compound; symmetry; system; theory; remark; result
Fe3GeO4; I-42m; at 6 GPa; r2SCAN; not the ground state; "density of states within about 0.2 eV of the Fermi level 0.345 states/eV per atom; spin polarisation near the Fermi level -100 %; largest spin moment on one atom 3.580 μB"
orthorhombic Au3AgIn3Sb2; #20; -; HSE06; -; computed band gap 0.00 eV
orthorhombic PbSiGe2; #25; -; r2SCAN; -; "lattice constant a 4.170 Å; lattice constant b 4.174 Å; lattice constant c 12.02 Å; density 6.039 g/cm³; mean distance to the nearest neighbour 2.515 Å; shortest distance from Si to its first shell of neighbours 2.456 Å"
orthorhombic titanium triselenide (TiSe3); #63; -; r2SCAN+D3(BJ); -; "lattice constant a 5.309 Å; lattice constant b 18.54 Å; lattice constant c 3.549 Å; density 5.414 g/cm³; mean distance to the nearest neighbour 2.453 Å; shortest distance from Se to its first shell of neighbours 2.318 Å"
trigonal Mg2Cd6S5Se3; #156; on the lattice of Mg2Zn6S5Se3; PBEsol; -; hole mass (harmonic mean over directions) 0.393 m_e
triclinic Ga2AlTe4; #1; -; PBEsol; -; formation energy -0.25 eV/atom
hexagonal InAlS3; #194; +1% biaxial strain in the (10-10) plane; PBEsol; -; "lattice constant c 15.36 Å; density 3.837 g/cm³; mean distance to the nearest neighbour 2.421 Å; shortest distance from S to its first shell of neighbours 2.266 Å; longest distance from S to its first shell of neighbours 2.664 Å; strain normal to the (10-10) plane -1.075 %"
rhombohedral InGaMgO4; #160; -; PBEsol; -; static dielectric constant 9.9
triclinic CuS2C2O6F6; #2; -1.5% uniaxial strain along [010], other dimensions held; rev-vdW-DF2; -; net magnetic moment 0.06 μB/atom
trigonal TaTi2O6; #149; -; HSE06; -; largest spin moment on one atom 0.807 μB
cubic FeZn7; #225; -; MACE-MPA-0 (machine-learned potential); -; lowest optical phonon at the zone centre (negative if imaginary) 89.93 cm⁻¹
cubic ZnIn2; #225; -; LDA+SOC; -; computed band gap 0.00 eV
orthorhombic Hf5Pd; #65; -; r2SCAN; -; density of states within about 0.2 eV of the Fermi level 1.091 states/eV per atom
triclinic C10H5ClF2N2OS; #2; -; PBE0-1/3; -; computed smallest direct gap 4.985 eV
Hf2Ti2Cr3N7; R3m; at 6 GPa; PBEsol; -; volume 9.3 Å³/atom
tetragonal NaTbO2; #141; -; PBEsol; -; volume 13.6 Å³/atom
monoclinic RhSnTe; #14; at 1 GPa; PBEsol; -; volume 21.8 Å³/atom
orthorhombic RuIr; #51; -; BLYP; -; "density of states within about 0.2 eV of the Fermi level 0.951 states/eV per atom; mean Fermi velocity 4.918 10⁵ m/s"
rhombohedral Pd2NiSn4; #166; -; HISS; -; volume 19.9 Å³/atom
hexagonal BaPb5; #191; on the lattice of BaSn5; PBEsol; -; computed band gap 0.00 eV
AgCd; Pm-3m; +0.75% biaxial strain in the (001) plane; PBEsol; -; "density of states within about 0.2 eV of the Fermi level 0.254 states/eV per atom; mean Fermi velocity 15.13 10⁵ m/s; energy relative to the unstrained cell 0.697 meV/atom; mean in-plane stress, positive in tension 0.601 GPa"
hexagonal BiSF; #186; -; HSE06+D3(BJ); -; computed band gap 2.38 eV
monoclinic In2Sc3GaN6; #6; -; PBEsol; -; volume 11.4 Å³/atom
C6H16O14; P-1; at 4 GPa; r2SCAN; -; computed band gap 5.86 eV